DFT results

r²SCAN+rVV10 run on RbMgNbO4 [P2_1/m] finished: volume = 15.3 A^3/atom
r²SCAN run on ScCuGe [F-43m] finished: volume = 17.2 A^3/atom
r²SCAN run on LiMnB4 [P6/mmm] finished: volume = 8.4 A^3/atom
r²SCAN+rVV10 run on Tl3AuSe2 [R-3c] finished: volume = 31.2 A^3/atom
r²SCAN run on Lu2ZrS4 [Cmmm] finished: volume = 21.4 A^3/atom
r²SCAN+rVV10 run on yttrium oxybromide (YOBr) [P4/nmm] finished: volume = 20.1 A^3/atom
r²SCAN run on Rb6CdO4 [P6_3mc] finished: volume = 22.5 A^3/atom
r²SCAN run on PaTaN3 [Cmcm] finished: volume = 12.2 A^3/atom